formula & case & method & remark & result \\
\hline
amorphous HfO₂ film surface with an areal OH density of 6.7/nm² & (cyclopentadienyl)trimethoxohafnium adsorbed on a full inhibitor layer of acetic acid (bound by AcOH + OH* → C2H3O2* + H2O; 6.7 per nm²), less one molecule per cell,, 1.19 nm² supercell & transition-state theory on r2SCAN+rVV10 & not checked against measurements; one patch of a glass that a learned potential made; with estimated vibrations & Arrhenius activation energy of molecular desorption (250 °C) 0.79 eV; log10 of the prefactor of molecular desorption in s⁻¹ (250 °C) 18.3; log10 of the rate constant of molecular desorption in s⁻¹ (150 °C) 8.9; log10 of the rate constant of molecular desorption in s⁻¹ (250 °C) 10.7; log10 of the rate constant of molecular desorption in s⁻¹ (350 °C) 11.9 \\
pristine (100) surface of TiN & reaction [C7H8N]* + Ru(tmm)(CO)3 → [C7H8N]Ru(tmm)(CO)2* + CO (Ru(tmm)(CO)3 = tricarbonyl(trimethylenemethane)ruthenium) at a full inhibitor layer of p-toluidine (bound by toluidine → C7H8N* + ½ H2; 5.6 per nm²), less one molecule per cell,, supercell area 1.78 nm², p_gas = 10 Pa & transition-state theory on rev-vdW-DF2//r2SCAN+rVV10 & not checked against measurements; from a constrained structure, not a true saddle; its electronic state is in doubt; the final products' energy is unknown; with estimated vibrations & log10 of the net rate per site in s⁻¹, ignoring competing reactions (150 °C) -108.7; log10 of the net rate per site in s⁻¹, ignoring competing reactions (250 °C) -88.4; log10 of the net rate per site in s⁻¹, ignoring competing reactions (350 °C) -74.6 \\
β-Si₃N₄(0001) slab with coverages of 6.0 nm⁻² for Si-H and 6.0 nm⁻² for NH & reaction N-H* + RuCp2 → N-Ru(C5H5)* + CpH (RuCp2 = bis(cyclopentadienyl)ruthenium), supercell area 1.50 nm², p_gas = 10 Pa & transition-state theory on r2SCAN+rVV10 & this method missed its lab check on sticking probabilities; with estimated vibrations & log10 of the prefactor of the reaction from the adsorbed state in s⁻¹ (250 °C) 12.6; log10 of the rate constant of the reaction from the adsorbed state in s⁻¹ (250 °C) -16.2 \\
amorphous WO3 with 4.1 OH per nm² (a model of tungsten's native oxide), carrying the product of O-H* + Ru(dmbd)(CO)3 → O-Ru(CO)3(dmbd·H)* & reaction Ru(CO)3(dmbd·H)* + H2 → Ru(CO)2(dmbd·H)(H2)* + CO, 1.46 nm² supercell & ωB97M-V//r2SCAN+rVV10 & not checked against measurements; one patch of a glass that a learned potential made; the ligand could probably leave far faster unaided; the saddle may be that of another motion & activation barrier (from the adsorbed state) 1.26 eV; transition-state energy (relative to the separated reactants) 1.15 eV \\
clean Cu(111) & (1,3-cyclohexadiene)(methylcyclopentadienyl)iridium adsorbed, 0.88 nm² supercell & r2SCAN+rVV10 & - & shortest distance from the molecule's C to the surface's Cu 2.74 Å; net Bader charge of the adsorbed molecule 0.03 e \\
NH₂-functionalized α-cristobalite SiO₂(101) (4.9 groups nm⁻²) & MoOCl4 adsorbed, supercell area 1.63 nm², p_gas = 10 Pa & transition-state theory on rev-vdW-DF2//r2SCAN+rVV10 & not checked against measurements; the slab has a lower form; the surface is metastable, as it has a lower form & log10 of the equilibrium fractional coverage by the intact molecule, ignoring reactions (250 °C) -4.2 \\
bare W(110) & Mo(CO)6 adsorbed on a full inhibitor layer of 1-octanethiol (bound by OctSH → C8H17S* + ½ H2; 6.1 per nm²), less one molecule per cell,, 1.48 nm² cell & optB88-vdW//r2SCAN+rVV10 & not checked against measurements & molecular adsorption energy (negative if bound) -0.39 eV \\
Si(100)-(2×1), with one H on each dimer atom, carrying the product of Si-H* + Ru(cymene)(chd) → Si-Ru(cymene)(chd·H)* & reaction Ru(cymene)(chd·H)* + H2 → Ru(chd·H)(H2)* + cymene (with further changes of bonds), supercell area 1.18 nm², p_gas = 10 Pa & transition-state theory on rev-vdW-DF2//r2SCAN+rVV10 & not checked against measurements; a lower path may exist; the precursor's own reaction is doubtful; with estimated vibrations & log10 of the rate constant of the reaction from the adsorbed state in s⁻¹ (250 °C) -0.2 \\
Ru(0001), with a quarter layer of O in hcp hollows (2×2) & tetrakis(dimethylamido)hafnium adsorbed on a full inhibitor layer of aniline (bound by aniline → C6H6N* + ½ H2; 4.0 per nm²), less one molecule per cell,, 1.76 nm² cell & transition-state theory on rev-vdW-DF2//r2SCAN+rVV10 & not checked against measurements; with estimated vibrations & Arrhenius activation energy of molecular desorption (250 °C) 0.79 eV; log10 of the rate constant of molecular desorption in s⁻¹ (150 °C) 9.6; log10 of the rate constant of molecular desorption in s⁻¹ (250 °C) 11.5; log10 of the rate constant of molecular desorption in s⁻¹ (350 °C) 12.7 \\
clean Ta(110) & HfCl4 adsorbed on a full inhibitor layer of aniline (bound by aniline → C6H6N* + ½ H2; 2.4 per nm²), less one molecule per cell,, 1.23 nm² supercell & transition-state theory on optB88-vdW//r2SCAN+rVV10 & not checked against measurements; with estimated vibrations & Arrhenius activation energy of molecular desorption (250 °C) 2.96 eV; log10 of the rate constant of molecular desorption in s⁻¹ (150 °C) -17.4; log10 of the rate constant of molecular desorption in s⁻¹ (250 °C) -10.6; log10 of the rate constant of molecular desorption in s⁻¹ (350 °C) -6.0 \\
a-MoO₃ with 4.1 OH/nm² (Mo native oxide model) & reaction [C2H3O2]* + MoO2Cl2 → Cl* + [C2H3O2]MoO2Cl* at a full inhibitor layer of acetic acid (bound by AcOH + OH* → C2H3O2* + H2O; 4.1 per nm²), 1.46 nm² supercell & ωB97M-V//r2SCAN+rVV10 & not checked against measurements; one patch of a glass that a learned potential made; the reference layer relaxed to a lower form & reaction energy (from the separated reactants to the adsorbed products) -0.98 eV \\
bare Co(0001) & reaction Mo(cht)(CO)3 → Mo(cht)(CO)2* + CO* (Mo(cht)(CO)3 = tricarbonyl(cycloheptatriene)molybdenum), 0.84 nm² cell, gas at 10 Pa & transition-state theory on optB88-vdW//r2SCAN+rVV10 & r2SCAN+rVV10 missed its lab check on sticking probabilities & log10 of the net rate per site in s⁻¹, ignoring competing reactions (150 °C) 4.2; log10 of the net rate per site in s⁻¹, ignoring competing reactions (250 °C) 4.1; log10 of the net rate per site in s⁻¹, ignoring competing reactions (350 °C) 4.1; log10 of the net rate per site in s⁻¹, ignoring competing reactions (450 °C) 4.1 \\